(Sr, Sn) co-doped layered hexagonal GaN with 16.7% Sr and 16.7% Sn on the cation sites, layers held flat, stress-free, one quasi-random Ga32Sr8Sn8N48 cell | r2SCAN (remark: the same calculation in HSE06 missed its lab check) | calculated energy band gap (counting any defect levels): 0.56 eV
polar orthorhombic (Pca21) ZrO2 with Y on 6.25% of the cation sites and Cl on 3.12% of the anion sites, stress-free, one quasi-random Zr30Y2O62Cl2 cell | HSE06 on r2SCAN+rVV10 geometries (remark: not checked against measurements) | calculated energy band gap (counting any defect levels): 5.39 eV
rutile TiO2 with 1 Sc for Ti and 1 V for Ti in 16 formula units, lowest arrangement found, stress-free, space group Cm | PBEsol (remark: not checked against measurements) | calculated energy band gap: 1.73 eV
Mg and Ti co-doped wurtzite GaN (8.33% and 8.33% of cation sites, respectively), (0001) film at -2% biaxial strain, one quasi-random Ga40Mg4Ti4N48 cell, lowest unconstrained path found for polarization reversal in 48 formula units | HSE06 on r2SCAN+rVV10 geometries | calculated energy band gap (at the transition state): 3.16 eV
wurtzite AlN with Ca on 16.7% of the cation sites and Zr on 16.7% of the cation sites, (0001) film at -3% biaxial strain, one quasi-random Al32Ca8Zr8N48 cell, lowest unconstrained path found for polarization reversal in 48 formula units | HSE06 on r2SCAN+rVV10 geometries | calculated energy band gap (at the transition state): 3.08 eV
tetragonal (P42/nmc) ZrO2 with Tm on 6.25% of the cation sites and compensating vacancies on 1.56% of the O sites, stress-free, one quasi-random Zr30Tm2O63 cell | HSE06 on r2SCAN+rVV10 geometries (remark: not checked against measurements; 4f levels left out) | calculated energy band gap (counting any defect levels): 5.63 eV
Al/Ta co-substituted Pca2₁ Hf0.5Zr0.5O2 (Al on 6.25% of cation sites, Ta on 6.25% of cation sites), (001) film at -2% biaxial strain, one quasi-random Hf14Zr14Al2Ta2O64 cell, uniform polarization reversal with the polar and spacer layers swapping roles | HSE06 on r2SCAN+rVV10 geometries | calculated energy band gap (at the transition state): 5.37 eV
Y/V co-substituted Pca2₁ ZrO2 (Y on 3.12% of cation sites, V on 3.12% of cation sites), stress-free, one quasi-random Zr30YVO64 cell | r2SCAN (remark: not checked against measurements) | calculated energy band gap (counting any defect levels): 2.13 eV
polar orthorhombic (Pca21) ZrO2 with Lu on 6.25% of the cation sites and compensating vacancies on 1.56% of the O sites, (111) film at 0% biaxial strain, one quasi-random Zr30Lu2O63 cell, uniform polarization reversal through the tetragonal structure | HSE06 on r2SCAN+rVV10 geometries | calculated energy band gap (at the transition state): 5.26 eV
(Ga, Lu) co-doped layered hexagonal AlN with 8.33% Ga and 8.33% Lu on the cation sites, layers held flat, stress-free, one quasi-random Al40Ga4Lu4N48 cell | r2SCAN+rVV10 (remark: the same calculation in HSE06 missed its lab check) | calculated energy band gap (counting any defect levels): 3.28 eV
layered hexagonal (held flat) AlN with Y on 8.33% of the cation sites, clamped to the wurtzite phase's (0001) plane at +3% biaxial strain, one quasi-random Al44Y4N48 cell | LDA (remark: the same calculation in HSE06 missed its lab check) | calculated energy band gap (counting any defect levels): 2.65 eV
Pca2₁ HfO2 with 6.25% La on cation sites, compensated by vacancies on 1.56% of O sites, (111) film at +2% biaxial strain, one quasi-random Hf30La2O63 cell, uniform polarization reversal through the tetragonal structure | HSE06 on r2SCAN+rVV10 geometries (remark: the tetragonal structure is distorted) | calculated energy band gap (at the transition state): 4.96 eV
antipolar ZrO2 (orthorhombic, Pbca, No. 61) with site occupancies of 6.25% La (cation) and 3.12% H (anion), stress-free, one quasi-random Zr30La2O62H2 cell | r2SCAN+rVV10 (remark: not checked against measurements) | calculated energy band gap (counting any defect levels): 4.16 eV
titanium-doped Hf0.5Zr0.5O2, antipolar orthorhombic phase (Pbca), dopant concentration 12.5% of cation sites, clamped to the polar phase's (001) plane at -2% biaxial strain, in its own lowest orientation, one quasi-random Hf14Zr14Ti4O64 cell | r2SCAN (remark: not checked against measurements) | calculated energy band gap (counting any defect levels): 3.30 eV
(Be, Hf) co-doped layered hexagonal AlN with 8.33% Be and 8.33% Hf on the cation sites, layers held flat, stress-free, one quasi-random Al40Be4Hf4N48 cell | HSE06 on r2SCAN+rVV10 geometries (remark: this method missed its lab check) | calculated energy band gap (counting any defect levels): 3.43 eV
zinc blende AlN with Be on 16.7% of the cation sites and Zr on 16.7% of the cation sites, stress-free, one quasi-random Al32Be8Zr8N48 cell | HSE06 on r2SCAN+rVV10 geometries (remark: this method missed its lab check) | calculated energy band gap (counting any defect levels): 3.43 eV
monoclinic P21/c phase of Hf0.5Zr0.5O2 with 3.12% uncompensated vacancies on the O sublattice, clamped to the polar phase's (001) plane at -2% biaxial strain, in its own lowest orientation, one quasi-random Hf16Zr16O62 cell | HSE06 on r2SCAN+rVV10 geometries (remark: not checked against measurements) | calculated energy band gap (counting any defect levels): 1.80 eV
Sr and Hf co-doped wurtzite AlN (4.17% and 4.17% of cation sites, respectively), stress-free, one quasi-random Al44Sr2Hf2N48 cell, uniform polarization reversal through the layered hexagonal structure | HSE06 on r2SCAN+rVV10 geometries | calculated energy band gap (at the transition state): 3.84 eV
layered hexagonal (held flat) Zn0.67Mg0.33O with Si on 4.17% of the cation sites and compensating vacancies on 4.17% of the cation sites, stress-free, one quasi-random Zn28Mg16Si2O48 cell | r2SCAN+rVV10 (remark: the same calculation in HSE06 missed its lab check) | calculated energy band gap (counting any defect levels): 1.79 eV
polar orthorhombic (Pca21) Hf0.5Zr0.5O2 with La on 6.25% of the cation sites, compensating vacancies on 1.56% of the O sites and uncompensated vacancies on 3.12% of the O sites, stress-free, one quasi-random Hf15Zr15La2O61 cell, uniform polarization reversal through the tetragonal structure | HSE06 on r2SCAN+rVV10 geometries (remark: the tetragonal structure is distorted) | calculated energy band gap (at the transition state): 1.60 eV
Zn and Ti co-doped wurtzite GaN (8.33% and 8.33% of cation sites, respectively), (0001) film at 0% biaxial strain, one quasi-random Ga40Zn4Ti4N48 cell, lowest unconstrained path found for polarization reversal in 48 formula units | HSE06 on r2SCAN+rVV10 geometries | calculated energy band gap (at the transition state): 2.86 eV
a bilayer of BiTeBr (Br-Bi-Te from the bottom) on BiTeBr (Te-Bi-Br from the bottom) in AbC AcB stacking, sites lettered from the bottom, anions in capitals | LDA (remark: not checked against measurements) | calculated energy band gap: 1.45 eV
wurtzite AlN with Zn on 16.7% of the cation sites and Zr on 16.7% of the cation sites, (0001) film at 0% biaxial strain, one quasi-random Al32Zn8Zr8N48 cell, uniform polarization reversal through the layered hexagonal structure | HSE06 on r2SCAN+rVV10 geometries | calculated energy band gap (at the transition state): 1.90 eV
anatase TiO2:In,Mo (2 In and 1 Mo at Ti sites, 16-formula-unit cell), lowest arrangement found, stress-free, space group C2 | HSE06 on r2SCAN+rVV10 geometries (remark: not checked against measurements) | calculated energy band gap: 3.66 eV
Sc/Mo co-substituted ZrO2 (monoclinic, P21/c) with cation fractions of 12.5% and 6.25%, respectively, stress-free, one quasi-random Zr26Sc4Mo2O64 cell | HSE06 on r2SCAN+rVV10 geometries (remark: not checked against measurements) | calculated energy band gap (counting any defect levels): 3.03 eV
P-doped wurtzite AlN (2.08% anion substitution), stress-free, Al48PN47 cell | HSE06 on r2SCAN+rVV10 geometries (remark: this method missed its lab check) | calculated energy band gap (counting any defect levels): 4.73 eV
4-layer GaS in the AbbA-BaaB-AbbA-BaaB stacking order, sites lettered from the bottom, anions in capitals | rev-vdW-DF2 with spin-orbit coupling (remark: not checked against measurements) | calculated energy band gap: 1.76 eV
ZnS (wurtzite), Mg content 4.17% of cation sites, stress-free, one quasi-random Zn46Mg2S48 cell | HSE06 (remark: this method missed its lab check) | calculated energy band gap (counting any defect levels): 3.40 eV
Be and Zr co-doped wurtzite GaN (16.7% and 16.7% of cation sites, respectively), stress-free, one quasi-random Ga32Be8Zr8N48 cell, uniform polarization reversal through the layered hexagonal structure | HSE06 on r2SCAN+rVV10 geometries | calculated energy band gap (at the transition state): 2.24 eV
2L In2S3 (α-In2Se3 type, fourfold sides outward, AbBcA BaCcB), at +2% biaxial strain, sites lettered from the bottom, anions in capitals | optB86b-vdW (remark: not checked against measurements) | calculated energy band gap: 0.71 eV
5-layer stack of H-MoTe2 in AbA CaC BcB CaC AbA stacking, sites lettered from the bottom, anions in capitals | HSE06 on r2SCAN+rVV10 geometries (remark: not checked against measurements) | calculated energy band gap: 1.33 eV
a bilayer of MoSiGeN4 (N-Ge-N-Mo-N-Si-N from the bottom) on MoSi2N4 in AbBcBbA BaAcAaB stacking, sites lettered from the bottom, anions in capitals, strained to a common lattice | r2SCAN+rVV10 (remark: not checked against measurements) | calculated energy band gap: 1.06 eV